According to DFT (r2SCAN), Ba7Sr2Ag2 (space group #8) has a dNN(Ba–Ag) of 3.35 Å, a nearest-neighbour spacing d(Ba–Ba) of 4.10 Å, a dNN(Ba–Sr) of 4.12 Å and a nearest-neighbour spacing d(Sr–Sr) of 4.43 Å.
According to DFT (r2SCAN), Ca2LuNbO6 (space group #14) has an electron effective mass along the b axis of 1.1 m_e, an electron effective mass at 6° from the normal to the bc plane of 1.3 m_e and an effective mass of electrons at an angle of 6° to the crystallographic c axis of 1.4 m_e.
According to r²SCAN+rVV10, Li2Ba2ThS5 (space group C2/m) has a ΔE(VB1–VB2) of 0.06 eV.
At the DFT (r2SCAN) level, Y4Fe4Al (space group #12) shows a largest sphere-integrated spin magnetisation of 2.58 μB.